## rhombohedral Ag$_3$Cu$_4$ (R3, rhombohedral), V$_{Ag}$ (q = 0), in the silver-rich limit, using a cell of 28 atoms
MACE-MPA-0 (machine-learned potential) results
defect formation energy: 0.70 eV

## rhombohedral ScPt$_4$Al$_3$ (R$\bar{3}$m, rhombohedral), Pt$_{Sc}$ (q = 0), 32-atom supercell, referenced to the pure elements
DFT-HSE06 results
remark: doubtful: it includes the strain energy of another functional's geometry
defect formation energy: 2.09 eV

## orthorhombic Y$_5$InAl$_2$ (Fmmm, orthorhombic), V$_{In}$ (q = 0), 32-atom supercell, referenced to the pure elements
DFT-HSE06 results
remark: doubtful: it includes the strain energy of another functional's geometry
defect formation energy: 2.87 eV

## monoclinic Pd$_4$Cu$_3$Sn$_2$ (C2/m, monoclinic), V$_{Sn}$ (q = 0), 36-atom supercell, referenced to the pure elements
DFT-r2SCAN results
remark: doubtful
defect formation energy: 2.12 eV